## bare Ru(0001) surface, reaction C5H7N2* + H2O → IMe + OH* at a full inhibitor layer of 1,3-dimethylimidazol-2-ylidene (bound by IMe → C5H7N2* + ½ H2; 3.8 per nm²), 1.57 nm² supercell
RPBE//r²SCAN+rVV10 results
remark: r2SCAN+rVV10 missed its lab check on layers' densities and losses
barrier height measured from the adsorbed state: 2.03 eV
energy of the transition state with respect to the separated reactants: 1.97 eV
reaction energy to the adsorbed products, relative to the separated reactants: 1.19 eV
ΔE_r for non-interacting reactants going to non-interacting products: 0.04 eV
ΔE_r for non-interacting reactants going to non-interacting products, with the surface annealed: -0.69 eV
E_des of the gaseous product: -1.15 eV

## bare W(110), reaction C6H18NSi2* → CH2* + C5H16NSi2* at a full inhibitor layer of hexamethyldisilazane (bound by SiMe3(NHSiMe3) → Si2C6H18N* + ½ H2; 2.0 per nm²), 1.48 nm² cell
optB88-vdW//r²SCAN+rVV10 results
remark: r2SCAN+rVV10 missed its lab check on layers' densities and losses; some of the layer's molecules broke further as it was packed
barrier height: 0.24 eV

## bare TiN(100) surface, reaction Cu(dmap)2 → Cu(dmap)* + dmap* (Cu(dmap)2 = bis(1-dimethylamino-2-propoxo)copper) at a full inhibitor layer of aniline (bound by aniline → C6H6N* + ½ H2; 4.5 per nm²), 1.78 nm² supercell
rev-vdW-DF2//r²SCAN+rVV10 results
remark: not checked against measurements; a surface atom is drawn up, over an unknown barrier; from a constrained structure, not a true saddle; its electronic state is in doubt
barrier height measured from the adsorbed state: 4.87 eV

## clean, unfunctionalized surface of amorphous HfO2, reaction Ru(tmm)(CO)3 → RuC7H6O3* (in which its C bonds to the surface's O; Ru(tmm)(CO)3 = tricarbonyl(trimethylenemethane)ruthenium), 1.19 nm² supercell
optB88-vdW//r²SCAN+rVV10 results
remark: r2SCAN+rVV10 missed its lab check on barriers; one patch of a glass that a learned potential made; the adsorbed molecule has a nearly broken bond
barrier height measured from the adsorbed state: 0.30 eV

## methylated a-SiO2 representing SiOCH, with surface densities of 2.8 nm⁻² for Si-CH3 and 1.4 nm⁻² for OH, reaction Si(NCO)4 → SiC4N4O4(CH3)* (in which the surface's Si-C bond parts, with what it took from the surface in brackets), 1.45 nm² supercell
r²SCAN+rVV10 results
remark: this method missed its lab check on barriers; one patch of a glass that a learned potential made; the slab may have a lower form
barrier height measured from the adsorbed state: 2.81 eV
energy of the transition state with respect to the separated reactants: 1.88 eV

## disordered RuO2 on Ru(0001) with an OH density of 3.8 nm⁻² (ruthenium native-oxide model), reaction Mo(NtBu)2(NMe2)2 → C12H29MoN4* + H* (by C-H scission; Mo(NtBu)2(NMe2)2 = bis(tert-butylimido)bis(dimethylamido)molybdenum), 1.57 nm² supercell
rev-vdW-DF2//r²SCAN+rVV10 results
remark: r2SCAN+rVV10 missed its lab check on barriers; includes a change of the surface's moments; its electronic state is in doubt; one patch of a glass that a learned potential made
barrier height measured from the adsorbed state: 1.07 eV